{"formula": "Ag2MnSiS3Se", "sg": "Cm", "xc": "HSE06", "largest spin moment on one atom [μB]": 4.510}
{"formula": "MgHg2Zn2Te5", "sg": "No. 119", "xc": "r2SCAN", "energy of formation [eV/atom]": -0.50}
{"formula": "Sc3As2S", "sg": "No. 71", "case": "at 5 GPa", "xc": "PET-MAD-S 1.6 (machine-learned potential)", "lowest optical phonon at the zone centre (negative if imaginary) [cm⁻¹]": 103.9}
{"formula": "Ba2PbSnO6", "sg": "No. 12", "xc": "r2SCAN", "volume [Å³/atom]": 14.9}